First-principles data

r2SCAN meta-GGA run on BaSrCa4F12 (barium strontium calcium fluoride) (C2/m) (remark: doubtful: it includes the strain energy of another functional's geometry) finished: BaCa2F6–SrCa2F6 mixing energy (Immm endmembers as reference) = 2.441 meV atom⁻¹